Simulation summary

monoclinic ordered In₀.₇₅Ga₀.₂₅Sb₀.₇₅P₀.₂₅ (space group Pm, #6) by HSE06 (remark: doubtful: it includes the strain energy of another functional's geometry) => energy of mixing from In3GaSb4 and In3GaP4 in the Amm2 structure 42.62 meV/atom